Calculated properties

When S substituting for Sc at the Σ5 (210)[001] symmetric tilt grain boundary in L12 Al3Sc (0.89 solute atoms per nm²) is calculated with r²SCAN, the shortest S-Al distance is 2.53 Å, the shortest S-Sc distance is 2.76 Å and the expansion normal to the boundary, relative to the clean one is 0.03 Å.
We ran r²SCAN on S substituting for Cu at the (101)[010] symmetric tilt grain boundary in θ-CuAl2 (4.34 solute atoms per nm²) (remark: a lower structure of the clean boundary exists; the solute changed the boundary's structure) and found that its shortest S-Al distance is 2.28 Å, its Bader charge of the S solute is -1.74 e and its expansion normal to the boundary, relative to the clean one is 0.74 Å.